DFT results

[r²SCAN+rVV10] one Fe atom on free-standing monolayer h-BN with a 21.8° tilt boundary of pentagons and heptagons, with B-B bonds, where it lands from below: Fe Bader charge = 0.31 e, μ_Fe (Hirshfeld) = 3.94 μB, total magnetization = 4 μB, minimum Fe–B separation = 2.31 Å, minimum Fe–N separation = 2.33 Å
[r²SCAN+rVV10] one Fe atom on free-standing monolayer 1H-WS2 with two S vacancies, one in each face and as close as they can be, where it lands: Fe Bader charge = 0.34 e, μ_Fe (Hirshfeld) = 2.68 μB, total magnetization = 2 μB, minimum Fe–W separation = 2.50 Å
[DFT-r2SCAN] Cu-Al compound CuAl2 (space group I4/mcm), iron-for-aluminum substitution: net Bader charge of iron = -0.15 e, atomic magnetic moment of iron = 2.86 μB, relaxation volume = -4.0 Å3, nearest Fe–Al separation = 2.56 Å, nearest Fe–Cu separation = 2.62 Å
[DFT-r2SCAN] NiSi (nickel silicide) (space group Pnma), iron-for-silicon substitution: net Bader charge of iron = 0.57 e, atomic magnetic moment of iron = 3.18 μB, relaxation volume = 0.8 Å3, nearest Fe–Ni separation = 2.40 Å, nearest Fe–Si separation = 2.61 Å